First-principles data

formula; space group; system; method; remark; result; lab value
orthorhombic CsMo2SbO8; Pcc2, orthorhombic; -; r²SCAN; -; average volume per atom 17.3 Å^3/atom; -
trisodium oxybromide antiperovskite; -; -; r2SCAN+rVV10; -; "calculated Kane energy at the minimum direct band gap 3.46 eV; calculated offset of the absorption edge above E_g 0.02 eV"; -
orthorhombic BaTa2Se4 (barium tantalum selenide); Imm2, orthorhombic; -; r²SCAN; -; average volume per atom 25.2 Å^3/atom; -
Rb2Zr5Se6S2; P-3m1; -; r2SCAN, from the optical spectrum; -; ω_p,intra 3.19 eV; -
trigonal LuWSe2Br3; P3, trigonal; -; HSE06; -; calculated direct band gap 1.87 eV; -
NaTcP2; P63/mmc; -; r²SCAN; -; calculated direct band gap 1.26 eV; -
rhombohedral intermetallic NaLi2Pd3; R3m, rhombohedral; -; PBEsol; -; bulk resistivity at room temperature 6.8 μΩ·cm; -
rhombohedral Hf2PI2; R-3m, rhombohedral; -; optB86b-vdW; -; average volume per atom 25.9 Å^3/atom; -
rhombohedral NaZn4As3 (sodium zinc arsenide); R-3m, rhombohedral; -; r²SCAN; -; net spin moment 0.00 μB/atom; -
orthorhombic TlPSe2S; Cmmm, orthorhombic; -; r²SCAN; -; high-frequency dielectric constant 6.52; -
tetragonal In2Te (indium telluride); P4/nmm, tetragonal; wavelength: 800, thickness: 10; PBEsol; -; "smallest eigenvalue of the plasma frequency tensor 3.85 eV; spectral reflectance at 800 nm 69 %; plasmonic quality factor −ε_1/ε_2 at 800 nm 0.00; lightness in CIE L*a*b* colour space 88; red–green coordinate a* 0.00; CIE 1976 colour parameter b* 1"; -
trigonal Ca3Al2Ge4O14; P321, trigonal; -; r²SCAN; without LO-TO splitting; maximum zone-center phonon frequency (no LO-TO splitting) 909 1/cm; -
Li3Ag3H2; R-3m; -; vdW-DF3-opt2; -; "volumetric mass density 5.81 g/cc; ΔE vs. competing phases 44 meV per atom; DOS at E_F 0.15 per eV per atom"; -
ThTiGe3; P63/mmc; -; phonons alone in r2SCAN, at 300 K; -; r2SCAN electron mean free path at room temperature 5.6 nm; -
tetragonal Pt5PbSi (platinum lead silicide); P4/mmm, tetragonal; -; r²SCAN; -; bulk resistivity at room temperature 22.4 μΩ·cm; -
monoclinic Cd2WS4Br2; Cm, monoclinic; -; an independent-particle absorption spectrum (r2SCAN+rVV10, shifted to HSE06's gap); -; "Δn(589 nm) 0.081; n at 589 nm 3.00; calculated offset of the absorption edge above E_g 0.08 eV"; -
orthorhombic AgHgTeBr; Pbam, orthorhombic; -; HSE06; -; calculated direct band gap 1.91 eV; -
tetragonal SrRu2P2 (strontium ruthenium phosphide); I4/mmm, tetragonal; -; r²SCAN; -; bulk resistivity at room temperature 23.1 μΩ·cm; -
Hg2NbCl7; Cc; -; an optimally tuned hybrid with spin-orbit coupling; -; calculated E_gap 3.37 eV; -
tetragonal Sc2Rh4IrP2 (scandium rhodium iridium phosphide); P4/mmm, tetragonal; -; PBEsol; -; average volume per atom 14.6 Å^3/atom; -
PdSe2; Pnnm; -; isotropic Eliashberg theory in PBEsol; -; superconducting transition temperature from isotropic Eliashberg theory 5.0 K; -
monoclinic Na2Be3Al2F14 (sodium beryllium aluminum fluoride); P2_1, monoclinic; -; HSE06, on the structure from r2SCAN+rVV10; -; ion-clamped dielectric constant from the HSE06 hybrid functional 1.70; -
α-LiAlO2; R-3m; -; r²SCAN; -; formation enthalpy -2.95 eV/atom; LiAlO2 (γ, P41212): formation enthalpy = -1188.7 kJ/mol (298.15 K, solution calorimetry)
Th2SnPo; R-3m; -; isotropic Eliashberg theory in PBEsol; -; superconducting transition temperature from isotropic Eliashberg theory 0.0 K; -